Calculated properties

Calculations on KLaHf2O6 (Amm2) (at 4 GPa) with GGA-PBE yield an a-axis length of 8.243 Å, a lattice parameter b of 5.764 Å, a c-axis lattice parameter of 5.786 Å, a density of 7.622 g/cc, a ⟨d_NN⟩ of 2.184 Å and an average distance from the Hf site to its 6 nearest neighbors of 2.061 Å.